Computed values

Within optB88-vdW, PdCu6Zn [P-6m2] is found to have a density of states N(E) averaged over approximately EF ± 0.4 eV of 0.311 states/eV per atom.
Hf substituting for Nb in 2H-NbSe2 [P63/mmc] (1 in 8) was studied in HSE06+D3(BJ) (remark: doubtful: the cells may differ in a second way, such as a distortion that only some of them made, so their differences needn't come from the stated change), where its density of states N(E) averaged over approximately EF ± 0.4 eV equals 0.430 states/eV per atom.
Within MS1, the (010) surface of Ni3Si4 [C2/m] (9.0 Å film) is found to have an E_vac − EF of 4.91 eV.
Within r2SCAN meta-GGA, the (001) surface of In2O3 [C2/m] (13.2 Å film) is found to have an EA of 5.38 eV. Experiment gives In2O3 (Ia-3) an electron affinity of 4.5 eV.
Cd substituting for Pd in Pd3AuSn2Sb6 [R-3] (1 in 6) was studied in DFT (PBEsol), where its density of states N(E) averaged over approximately EF ± 0.4 eV equals 0.457 states/eV per atom.
Within r2SCAN+D3(BJ)-ATM, a neutral vacant Na site (VNa) in KNaTa2O6 [Amm2] (pure-element reservoirs, 40-atom supercell) is found to have an energy of formation of 4.76 eV.
Within HSE06+D3(BJ), a 2D slab of HfTeHI [R3m] (1 layer thick) is found to have a theoretical electronic band gap of 2.45 eV.
The (110) surface plane of Zr5In3 [Fmmm] (d_slab = 12.7 Å) was studied in HSE12, where its density of states N(E) averaged over approximately EF ± 0.2 eV equals 0.714 states/eV per atom.